DFT results

## SiMe3Cl adsorbed on hydroxylated monoclinic HfO2(-111), with 2.3 terminal OH and 2.3 bridging OH per nm², coverage 0.76 per nm², intact
r2SCAN+rVV10 results
remark: at best metastable, as a reacted form is lower in r2SCAN+rVV10
net charge of the adsorbed species by Bader partitioning: 0.04 e
vacuum level shift upon adsorption: -0.68 eV

## aqueous cleavage of the Ga-O bond of [Ga(H2O)5-OH2]³⁺ by water, 3 further explicit waters, in pure water, water exchange
ωB97M-V/SMD//B3LYP-D4 results
remark: this method missed its lab check; continuum solvation is poor at so high a charge; ωB97M-V's barriers on metals are below measured ones
electronic part (gas phase) of the Gibbs activation barrier at 25 °C: 86.7 kJ/mol
implicit solvation contribution to the free energy barrier at 25 °C: -30.7 kJ/mol
vibrational zero-point term in the activation Gibbs energy at T = 25 °C: -4.7 kJ/mol
thermal enthalpy contribution to the Gibbs free energy of activation at 25 °C: -1.6 kJ/mol
entropic component of the activation free energy (−TΔS, 25 °C): 2.9 kJ/mol

## the aqueous reaction HF + SiH2(OH)(SbH2) → SiH2F(OH) + SbH3, undissociated molecules at 1 mol/L in pure water, no explicit solvent
ωB97M-V/SMD//B3LYP-D4 results
remark: checked against only a few measurements; the continuum hydrates HF too weakly
change in Gibbs energy on reaction at 25 °C: -119.9 kJ/mol
electronic reaction energy ΔE: -111.7 kJ/mol

## N-for-O substitution in amorphous In-Ga oxide with 3 In to every 1 Ga, mean over sites
HISS results
remark: a learned potential made the glass; not checked against measurements, and a related check on crystals missed; a single hole may be bound too weakly
correlation energy U: -0.13 eV

## gas-phase dissociation TaMeCl3 → TaCl3 + CH3
CCSD(T)//ωB97X-D3(BJ) results
remark: not checked against measurements; a ground state's spin is unsure
D_0: 2.75 eV

## tantalum disilicide (TaSi₂) (P6₂22), fluorine trapped by the tantalum vacancy, F next to 2 Si, including the vacancy's formation, F taken from F2 gas, removed Ta referred to the pure element
RPBE on rescaled r2SCAN geometries results
remark: not checked against measurements
solution energy without ZPE correction: 2.01 eV
solution energy including r2SCAN zero-point energy: 2.03 eV

## reaction NH* + O* → OH* + N* on Sc/Si-terminated ScSi(010) (axes c < a < b)
r2SCAN+rVV10//rev-vdW-DF2 results
remark: not checked against measurements; the program warned about an electronic state
ΔE_rxn (species adsorbed separately): 0.18 eV

## clean (0001)-oriented α-Al₂O₃ surface, F atom (bonded to Al of the surface; 2.3 Å above the adsorbate-free surface's top heavy atom) of reacted WF6 (split into F4W (on Al and O) and 2 × F (on Al)), coverage 0.73 per nm²
r2SCAN ΔSCF on r2SCAN+rVV10 geometries results
remark: its lab check passed, but had no case like this; other products may be lower
fluorine 1s ionisation energy referred to the adsorbate-free surface's vacuum level after calibration against a single measured line: 689.37 eV

## Zr(NEtMe)4 adsorbed on Mo(110), with half a layer of O in threefold hollows (2×1), coverage 0.55 per nm², intact
r2SCAN+rVV10 results
remark: not checked against measurements; at best metastable, as a reacted form is lower in r2SCAN+rVV10
adsorbate binding energy Eb (more negative = stronger binding): -2.49 eV

## ZnO (P63mc) with Mg on 1.39% of the Zn sites (5.9×10²⁰ cm⁻³), periodic array of neutral dopants, at the undoped r2SCAN lattice, no spin-orbit coupling
r²SCAN results
remark: not checked against measurements
number of free carriers per dopant atom in the host bands: 0.00

## bare silicon (001) wafer surface, 2×1 reconstructed, reaction SiH4(g) → SiH3* + H* (dissociative adsorption; SiH3 goes to the Ge atom and H to the Si atom) at neighbouring atoms of two dimers in one row (bare Si and bare Ge), 2.36 nm² cell
r2SCAN+rVV10 results
R(Si-Ge) in the transition-state geometry, new bond: 2.87 Å
R(H-Si) in the transition-state geometry, new bond: 1.72 Å
transition-state interatomic distance of the Si–H bond broken in the reaction: 1.72 Å
lower bound on the TS imaginary frequency: 269 1/cm

## bare ruthenium(0001), tricarbonyl(trimethylenemethane)ruthenium adsorbed on a full inhibitor layer of benzotriazole (bound by benzotriazole → C6H5N3*; 1.9 per nm²), less one molecule per cell,, 1.57 nm² cell
transition-state theory on rev-vdW-DF2//r2SCAN+rVV10 results
remark: not checked against measurements; with estimated vibrations
Arrhenius activation energy of molecular desorption at 250 °C: 3.11 eV
log10 k_des (k_des in s⁻¹) for desorption of the intact molecule at 150 °C: -18.9
log10 k_des (k_des in s⁻¹) for desorption of the intact molecule at 250 °C: -11.8
log10 k_des (k_des in s⁻¹) for desorption of the intact molecule at 350 °C: -7.0

## silicon (Si), substitutional copper dopant, in its lowest form at each charge
HSE results
remark: the spin is unsure
lowest principal value of the elastic dipole tensor for q = +1, EF = E_VBM (positive = expansive): -6.7 eV
median eigenvalue of Pij for q = +1 and EF = Ev (positive = lattice expansion): -6.7 eV
largest principal value of the elastic dipole tensor in charge state +1 with the Fermi level at the VBM (positive for lattice expansion): 8.4 eV

## P21/c HfO₂ with 6.25% of the cations replaced by Sc, charge-balanced by O vacancies at 1.56% site concentration, clamped to the polar phase's (111) plane at 0% biaxial strain, in its own lowest orientation, one quasi-random Hf30Sc2O63 cell
r²SCAN results
remark: not checked against measurements
smallest pseudocubic lattice constant: 5.059 Å
intermediate axis length of the pseudocubic unit cell: 5.173 Å
long-axis lattice parameter of the pseudocubic cell: 5.396 Å

## rearranged form of bare β-Ga2O3(010), after adsorbing 20.4 H per nm², reaction H(g) → H(surface), 1.37 nm² cell
rev-vdW-DF2//r2SCAN+rVV10 results
remark: not checked against measurements; a rebuilt layer, which a real surface needn't reach
cumulative average reaction energy up to this coverage, starting from zero: -2.62 eV

## clean (110) surface of tungsten, C atom (in C2H5; bonded to 3 H and C, and to W of the surface) of reacted EtI (split into C2H5 (on W) and I (on W)), coverage 0.88 per nm²
RPBE ΔSCF on r2SCAN+rVV10 geometries results
remark: not checked against measurements; other products may be lower
core-level C 1s binding-energy shift (relative to C bonded to 3 H and C in gaseous EtI, after adding the adsorbate-free surface's work function): -1.14 eV